DFT results

Within r²SCAN+U, YCrNbO6 (P21/c) is found to have a volume of 11.4 Å³/atom.